Calculated properties

When NbCsBr3Cl3 (space group R3m, no. 160) is calculated with r2SCAN+rVV10, the computed VBM–CBM gap is 1.77 eV.

We ran HSE on TiNa2Se3 (space group C2/m, no. 12) and found that its computed VBM–CBM gap is 1.58 eV.

When EuH2SiO4 (space group I-42d, no. 122) is calculated with HSE, the computed VBM–CBM gap is 3.01 eV.

When HgRb2Br (space group Cmcm, no. 63) is calculated with HSE, the computed VBM–CBM gap is 0.00 eV.